| formula | space group | system | method | remark | result |
|---|---|---|---|---|---|
| copper dialuminide | No. 140 | Zr randomly substituted for Al, concentration 18% on the aluminum sublattice, 11.9 per 100 sites overall, frozen ions, orientationally averaged | LDA + Kubo-Greenwood on PBEsol geometries | many defects may have changed form on relaxing | residual resistivity ρ0 111 μΩ cm; specific residual resistivity of the defects ρ0/c 9.3 μΩ cm per % of sites |
| HCOOH adsorption complex on an isolated two-dimensional WS2 single layer | - | not dissociated, surface concentration 0.72E14 cm-2 | r²SCAN+rVV10 | - | d_min(H···S) for O-H···S hydrogen bonds donated by the adsorbate 2.49 angstrom; largest O-H bond length change, adsorbed minus free molecule 0.005 angstrom; largest C-O bond length change, adsorbed minus free molecule -0.005 angstrom; largest C-H bond length change, adsorbed minus free molecule 0.001 angstrom |
| As dangling bond (backed by two Ga and one In) with added OH near the interface of Al2O3 on In0.5Ga0.5As(110) | - | 1.0 Å inside In0.5Ga0.5As from its lower (110) interface with Al2O3 (interface 2) | HISS | one site in one model; the site was built around H, so may be tight; a lower structure may be missing; the passivant also bonds to other atoms; not checked against measurements | BE relative to a free OH radical (positive = bound), charge state 0 initial and final 2.57 eV; BE relative to a free OH radical (positive = bound), charge state -1 initial and final 1.07 eV; binding energy (positive if bound) relative to a free OH radical, Fermi level at the VBM of In0.5Ga0.5As 2.57 eV; OH-radical binding energy, positive if bound, Fermi level at the gap center of In0.5Ga0.5As 2.16 eV; OH dissociation energy to the free OH radical, Fermi level at the conduction-band edge of In0.5Ga0.5As 1.74 eV |
| β-Ga2O3 | C2/m | S on O's site next to interstitial H, on the O site with 3 Ga neighbours at a mean 1.91 Å, net spin 1 μB at charge +2 and 0 μB at charge +1 | DFT-r2SCAN | one charge is never the lowest (negative U); the pair isn't bound at some charges; the host also self-traps holes; such energies were too low in their lab check | vertical optical transition energy for hole ionization at q = +2 0.94 eV |
| disilicon dinitride oxide | No. 36 | Bi on the Si site, spin magnetic moments of 1 and 0 μB in charge states 0 and -1, respectively | HISS + one-dimensional multiphonon theory with HSE06 coupling | other routes probably dominate; depends on where the coupling is taken; such values missed their lab check badly, and real capture can be far faster | hole capture cross-section σp at room temperature via direct multiphonon emission, defect charge q = -1 before capture 3.4e-19 cm² |
| the aqueous cleavage of the Si-N bond of Si(NHSiH3)2(NH2)-NHSiH3 (a cluster model of silicon nitride) by HF with HCl | - | 3 further explicit waters, etchant at 1 mol/L, its parts already together, associative path | ωB97M-V/SMD//B3LYP-D4 | this method missed its lab check; ωB97M-V's Si-N barriers are far below those from measured etch rates | activation free energy at 25 °C (largest rise from the reactants or any earlier minimum) 25.5 kJ mol⁻¹; log10 of the pseudo-first-order Eyring rate constant per bond in s⁻¹ at 25 °C and 1 mol/L preassociated etchant 8.3 |
| bare (0001)-oriented α-Al2O3 substrate | - | ordered monolayer of the carboxylic acid C7HF5O2 (R-COOH → RCOO* + H*, R = pentafluorophenyl, H* on a surface anion), 2.56 × 10¹⁴ molecules/cm², 1 per cell | rev-vdW-DF2 | this kind of calculation missed its lab check | film thickness from the topmost atom of the uncoated substrate to the topmost atom of the monolayer, ignoring hydrogen 6.9 angstrom |
| amorphous TeO2 with one added Ru atom | - | +4 charge state, Fermi level at the middle of the gap, averaged over supercells using the most stable site in each | DD-PBE0 on r²SCAN geometries | not checked against measurements; a learned potential made the glass | E_sol (ref. free Ru atom) -3.88 eV |
| (0001) face of beta-Si3N4 bearing 6.0 NH2 and 6.0 NH species per square nanometre | - | C atom (in a molecule with no bond to the surface; bonded to 3 H and N; one of 8 alike) of intact adsorbed Ti(NMe2)4, coverage 0.67 × 10¹⁴ cm⁻² | r²SCAN on r²SCAN+rVV10 geometries | - | atoms-in-molecules (AIM) charge on C in the ground state 0.39 e; Bader atomic charge q(C) in the core-hole final state, hole charge counted -0.75 e; increase in the adsorbate's Bader electron population with the core hole (an overestimate of the charge transfer) 0.06; range of initial-state C 1s core-level shifts among like atoms (max − min) 0.45 eV |
| gallium monoarsenide | - | B on the Ga site neighboring a Ga vacancy defect, charge -2, spin 1/2, about Cs symmetry, nucleus: Ga with 4 As at 2.44 to 2.50 Å, 2.5 Å from the atom with the most spin, mean of 2 alike | DD-PBE0 on HSE06 geometries | - | ∫(ρ↑ − ρ↓) dV over the atom's Voronoi cell 0.014 electrons |
| monoclinic zirconium oxide | No. 14 | Fe on the Zr site, spin magnetic moments of 5 and 4 μB in charge states -1 and -2, respectively | DFT-r2SCAN | such energies were too low in their lab check | vertical photoluminescence energy for electron capture at charge -1 0.34 eV; vertical photoionization energy for electron emission from charge state -2 1.90 eV |
| amorphous InZnO_x (In/Zn = 1/3) | - | In atom (bonded to 5 O; 2.92 Å from the defect) at interstitial H (charge -1; as a hydroxyl; nearest metals Zn at 2.4 Å, Zn at 2.4 Å, Zn at 2.7 Å, Zn at 2.8 Å and Zn at 2.9 Å) | LAK on r²SCAN geometries | such values missed their lab check, which had only other elements; a learned potential made the glass; it may ionize in a larger cell; metals trap two of the electrons, and in HSE06 such forms are almost never as stable as charge +1; includes a lasting rearrangement of the glass | nuclear quadrupole interaction constant C_Q(¹¹⁵In) 147 MHz |
| CuAu-type As2GaIn | - | Sn on the In site neighboring Zn on the Ga site, In and Ga in alternate (001) planes (the real alloy is mostly random), charge 0, atom: As with 1 Ga at 2.48 Å, 1 Zn at 2.51 Å, 1 Sn at 2.60 Å and 1 In at 2.63 Å, 2.5 Å from the defect | r²SCAN ΔSCF | such values missed their lab check; one k-point can split like atoms by about 0.3 eV | As 3d core-level shift relative to the perfect crystal 0.08 eV; initial-state contribution to the As 3d core-level shift relative to the perfect crystal 0.09 eV; final-state contribution to the As 3d core-level shift relative to the perfect crystal -0.01 eV |
| elementary step cyclo[CCH(O)CH2CH2CHCHCH2CH2]* → cyclo[CCH(O)CH2CH2CCHCH2CH2]* + H* on the Ir(100) surface | - | - | r²SCAN+rVV10//rev-vdW-DF2 | the same calculation in rev-vdW-DF2 missed its lab check | forward activation barrier from the adsorbed reactant 0.08 eV |
| β-Ga2O3 (space group C2/m) doped with 1.6×10²¹ cm⁻³ Se (4.17% substitution on the Ga sublattice) | - | ordered array of neutral impurities, 4 nearest-neighbor O, pure host's r2SCAN lattice, local symmetry Cs, spin-orbit coupling neglected | LAK on r²SCAN geometries | not checked against measurements; another form is close in energy, and other methods may prefer it | computed average majority-spin Se p-level energy in the gap above the valence-band edge 1.76 eV; computed E_min − E_VBM of the majority-spin Se p in-gap band 1.72 eV; computed top of the spin-majority Se p states within the gap relative to the valence band maximum 1.79 eV; occupancy of the majority-spin Se p level in the band gap 100 %; fraction of the majority-spin Se p in-gap state localized on Se 45 % |
| bixbyite dysprosium(III) oxide | - | interstitial Ar atom | DFT-r2SCAN | - | Ar–O nearest-neighbour bond length for charge -1 2.53 angstrom |